Simulation summary

| Crystal | Space group | Theory | Remark | Result |
|---|---|---|---|---|
| rhombohedral Co1 Ge1 Pt1 Si3 | R3m | GGA-PBEsol | without LO-TO splitting | highest zone-center phonon frequency 367 cm⁻¹ |
| FeCu9Zn2 | P4/mmm | GGA-PBEsol | - | computed band gap 0.00 eV |
| trigonal Ba3 Nb2 O9 Sr1 | P-3m1 | mBJ | - | computed smallest direct gap 3.851 eV |
| InAlPAs | Pmm2 | r²SCAN | - | volume 24.1 Å³ per atom |